crystal & system & method & remark & result \\
\hline
free-standing HfO$_{2}$ slab (parent phase: polar orthorhombic Pca21, orientation: (001), cation layers: 6) & polar c axis, 1×2 supercell, 1 F⁻ adsorbed on the positive surface and as many O replaced by F on the negative surface per 52 Å² cell & r²SCAN+rVV10 & not checked against measurements; the k-mesh can miss a band edge & depth of the bulk conduction band minimum below the vacuum level of the positive polar face 3.29 eV; electron affinity E$_{vac}$ − E$_{C}$ (bulk E$_{C}$, surface with negative bound polarization charge) 3.54 eV \\
free-standing ZrO$_{2}$ slab (parent phase: polar orthorhombic Pca21, orientation: (101), cation layers: 8) & polar axis c, with 1 × (O²⁻ added on the positive face and O²⁻ taken off on the negative face) per 37 Å² cell & HSE06 on r²SCAN+rVV10 geometries & not checked against measurements; the k-mesh can miss a band edge & depth of the bulk conduction band minimum below the vacuum level of the positive polar face 1.94 eV; electron affinity E$_{vac}$ − E$_{C}$ (bulk E$_{C}$, surface with negative bound polarization charge) 0.60 eV \\
a free-standing (-101) film of 8 cation layers cut from monoclinic (P21/c) Hf0.5Zr0.5O2 & Hf and Zr in alternate planes, with 1 HCl taken up on each face per 35 Å² cell & one-shot HSE06 on r²SCAN+rVV10 orbitals and geometries & not checked against measurements; sensitive to the arrangement of H; the k-mesh can miss a band edge & depth of the bulk conduction band minimum below the mean vacuum level of the two faces 3.40 eV \\
freestanding (100)-oriented film of θ-phase Al$_{2}$O$_{3}$ (C2/m, 8 cation layers thick) & hkl relative to a 11.8 Å × 2.9 Å × 5.6 Å cell, unpassivated & HSE06 on r²SCAN+rVV10 geometries & not checked against measurements; the k-mesh can miss a band edge & depth of the bulk conduction band minimum below the mean vacuum level of the two faces 1.19 eV \\
unsupported (112) thin film of I41/amd anatase TiO$_{2}$ with a thickness of 6 metal-atom layers & HF coverage of 3 per 29 Å² on each side & r²SCAN+rVV10 & not checked against measurements; some molecules are loosely bound and turn easily; sensitive to the arrangement of H; the k-mesh can miss a band edge & depth of the bulk conduction band minimum below the mean vacuum level of the two faces 5.55 eV \\